[optB88-vdW] Rh2NiInB in P4/mmm, tetragonal: DOS within ~0.4 eV of E_F = 0.399 states/eV per atom
[r²SCAN] YAgS2 in P3m1, trigonal: theoretical minimum vertical band gap = 2.707 eV
[MACE-MPA-0 (machine-learned potential)] YScInAl in F-43m, cubic: B_0 = 62 GPa
[r²SCAN] GeSnSiC3 in P1, triclinic: E_form = 0.62 eV atom⁻¹
[MACE-MPA-0 (machine-learned potential)] Hf4N5 in I4/m, tetragonal: B_0 = 200 GPa
[SCAN+rVV10] Ag2CdGeS4 in Pmn21, orthorhombic: theoretical widest DOS gap near the Fermi level E_F = 0.939 eV, theoretical occupied-unoccupied gap = 0.939 eV; vs experiment: Ag2CdGeS4 (orthorhombic, Pna2_1, Pna21): band gap 2.32 eV
[HSE06+D3(BJ)] 2H-NbTe2 in P63/mmc, hexagonal, nanosheet, N = 2 layers: DOS within ~0.2 eV of E_F = 0.793 states/eV per atom
[HSE] Pt2Sn5, (10-11) film, about 8 Å thick, with Ga for the outermost Sn (remark: doubtful): vacuum work function = 4.21 eV
[HSE] Rh7In3(110) slab in C2/m, monoclinic, 7.7 Å thick layer: DOS within ~0.2 eV of E_F = 0.459 states/eV per atom
[HISS] Sr2AsCl(11-20) slab in R-3m, rhombohedral, 8.9 Å thick layer (remark: doubtful: it includes the strain energy of another functional's geometry): surface energy γ = 0.69 J m⁻²
[r²SCAN] LaTa4O12 in Im-3m, cubic, neutral O vacancy, supercell of 34 atoms: DOS within ~0.4 eV of E_F = 0.000 states/eV per atom
[r²SCAN] LaNb2Al4 in I4/mmm, (100) surface, 14.0 Å film: DOS within ~0.2 eV of E_F = 0.656 states/eV per atom
[r²SCAN] Sr2Ir2CuSi3 in Amm2, (010) surface, 4.2 Å film: DOS within ~0.2 eV of E_F = 0.356 states/eV per atom
[TASK] ordered Mg1.5Zn0.5SnO4 in Imm2, orthorhombic, neutral Sn vacancy, supercell of 28 atoms: total magnetic moment per cell = 4.001 μ_B, largest single-site spin moment (m_max) = 0.761 μ_B
[DFT-LDA] In2GaAsSb2 in I-4m2, tetragonal, Pb replacing In, substituted fraction x = 1/10: theoretical occupied-unoccupied gap = 0.000 eV
[N12] Ni3Se4O10Cl2 in C2/m, Fe substituting for Ni (site 1 of 2), 16.7% Fe (remark: not the ground state; doubtful): theoretical widest DOS gap near the Fermi level E_F = 0.835 eV
[r²SCAN] Al2B2PSbAs2 in P1, triclinic: volumetric mass density = 4.186 g/cm³, average distance from each atom to its closest neighbor = 2.195 Å, a-axis lattice constant = 7.036 Å, unit-cell edge length b = 7.353 Å, c = 7.452 Å, mean nearest-neighbour (NN) distance of arsenic for a coordination number of 4 = 2.296 Å
[HSE03] Zr4TiIn3(100) slab in I4/mmm, tetragonal, 6.5 Å thick layer (remark: doubtful: it includes the strain energy of another functional's geometry): surface energy γ = 1.53 J m⁻²
[GGA-PBEsol] SrPt2Ge in P63/mmc, hexagonal: B_0 = 81 GPa
[GGA-PBEsol] Y3AgZn2 in P4/mmm, tetragonal: E_form = -0.36 eV atom⁻¹
[optB86b-vdW] NbW2S3Te3 in Cm, monoclinic (remark: doubtful: it includes the strain energy of another functional's geometry): E_form = -0.59 eV atom⁻¹
[r²SCAN] BaRh2In in P63/mmc: theoretical band gap = 0.00 eV
[r²SCAN] Ti6C2O(001) slab in P42/mnm, tetragonal, 9.2 Å thick layer: vacuum work function = 3.15 eV
[r²SCAN] NbIrCuAl(110) slab in F-43m, cubic, 8.7 Å thick layer: surface energy γ = 2.09 J m⁻²